We ran DFT-PBEsol on Co2Fe2IrNi [P2] (superlattice, 1/1 stacking) (remark: doubtful) and found that its magnetic moment per atom is 1.31 μ_B/atom.
We ran rMS-RPBEl on ZrTaC2 [P-3m1] (3 + 3 superlattice) and found that its volume per atom is 12.0 Å³ per atom.
We ran DFT-r2SCAN on AsIrLaRuSi [P4mm] (superlattice, 1/1 stacking) and found that its volume per atom is 18.2 Å³ per atom.
We ran DFT-PBEsol on Ru2NiPt8Au [Pmm2] (2 + 2 superlattice) and found that its volume per atom is 14.6 Å³ per atom.